1. Mg₂Cd₃STe₄(010) (Cm), 4.5 Å thick film: HISS+SOC calculated direct gap Eg,dir 3.369 eV
2. GaSn₂Bi(110) (I4̄2d), 9.1 Å thick film: PBEsol mean NN distance 2.721 Å, film thickness (nucleus to nucleus) 7.810 Å, shortest interatomic distance d_min 2.618 Å
3. InAlO₃ (R3), Zn_Al center (site 2 of 2), on 1 of 8 sublattice sites: PET-OMat-S (machine-learned potential) energy of substitution 4.9 eV
4. MgAl₂Se₄ (P4̄2m), P_Se center, on 1 of 16 sublattice sites: AM05 (remark: doubtful: it includes the strain energy of another functional's geometry) energy of substitution 2.1 eV
5. YSc₆N₇ (Immm), As_N center (site 4 of 4), on 1 of 14 sublattice sites: r²SCAN energy of substitution 4.0 eV
6. La₂PbI₂ (P3̄m1), Y_La center, on 1 of 14 sublattice sites: r²SCAN+D3(BJ) energy of substitution 0.3 eV
7. chalcopyrite MgSiAs₂, Lu_Mg center, on 1 of 16 sublattice sites: AM05 (remark: doubtful: it includes the strain energy of another functional's geometry) energy of substitution 0.5 eV
8. Pd8SbTe2, (100) film, about 7 Å thick (on the ordered crystal's own axes): r²SCAN WF 4.6 eV
9. TaIr₂Cu (I4/mmm): r²SCAN lattice parameter a 4.011 Å, c lattice constant 7.186 Å
10. CdO (Fm3̄m), Bi_Cd center, on 1 of 16 sublattice sites: r²SCAN lattice parameter a 4.747 Å, average of the 6 shortest interatomic distances from the doping site 2.385 Å, change in average atomic volume 2.614 %
11. SiTe (R3̄m), Al_Si center, on 1 of 14 sublattice sites: BEEF-vdW DOS within ~0.4 eV of EF 0.112 states/eV per atom
12. W₂SeTe₃ (Cm): r²SCAN+rVV10 average volume per atom 25 Å^3/atom